With r²SCAN with semicore states, we obtain for a Zn atom (bonded to 4 O at 1.91 to 2.24 Å) in amorphous In-Ga-Zn oxide (In:Ga:Zn = 2:1:3) (defect-free, quenched sample 7) (remark: such values missed their lab check; a learned potential made the glass) a quadrupole coupling C_Q of ⁶⁷Zn of 33.9 MHz.
With LAK on r²SCAN geometries, we obtain for a Zn atom (bonded to 4 O; 3.32 Å from the defect) at an O vacancy (charge +2; the missing O was bonded to 1 In and 3 Zn; nearest metals Zn at 2.2 Å, In at 2.3 Å, Zn at 2.3 Å, Zn at 2.5 Å and Zn at 3.3 Å) in a-InZnO (In:Zn = 1:5) (remark: such values missed their lab check; a learned potential made the glass) a quadrupole coupling C_Q of ⁶⁷Zn of 20.2 MHz.
Calculations on a Zn atom (bonded to 4 O; 3.80 Å from the defect) at an O vacancy holding one H (charge -1; as H on metal; the missing O was bonded to 4 Zn; nearest metals Zn at 1.7 Å, Zn at 2.0 Å, Zn at 2.3 Å, Zn at 2.7 Å and Zn at 3.3 Å) in a-GaZnO (Ga:Zn = 1:2) with r²SCAN (remark: such values missed their lab check; a learned potential made the glass; it may ionize in a larger cell; metals trap two of the electrons, and in HSE06 such forms are almost never as stable as charge +1; includes a lasting rearrangement of the glass) yield a quadrupole coupling C_Q of ⁶⁷Zn of 31.6 MHz and a field-gradient asymmetry η of 0.78.
Calculations on a Zn atom (bonded to 4 O; 3.63 Å from the defect) at an O vacancy (charge +2; the missing O was bonded to 1 In and 2 Zn; nearest metals Zn at 2.2 Å, In at 2.2 Å, Zn at 2.2 Å, Zn at 2.5 Å and Zn at 2.8 Å) in a-InZnO (In:Zn = 1:3) with r²SCAN (remark: such values missed their lab check; a learned potential made the glass; the sign means little, as η is near 1) yield a quadrupole coupling C_Q of ⁶⁷Zn of 16.0 MHz and a field-gradient asymmetry η of 0.99.
Calculations on a Zn atom (bonded to 4 O at 1.90 to 2.06 Å) in a-GaZnO (Ga:Zn = 1:5) (pristine structure from quench run 3) with LAK on r²SCAN geometries (remark: such values missed their lab check; a learned potential made the glass) yield a quadrupole coupling C_Q of ⁶⁷Zn of -18.7 MHz.
Calculations on a Zn atom (bonded to 5 O; to 4 O without the defect; 3.74 Å from the defect) at interstitial H (charge -1; as H on metal; nearest metals Zn at 1.8 Å, In at 2.0 Å, In at 2.1 Å, Zn at 2.9 Å and Zn at 2.9 Å) in a-InZnO (In:Zn = 1:2) with r²SCAN (remark: such values missed their lab check; a learned potential made the glass; usually not the lowest form at this charge; includes a lasting rearrangement of the glass) yield a quadrupole coupling C_Q of ⁶⁷Zn of -13.5 MHz and a field-gradient asymmetry η of 0.70.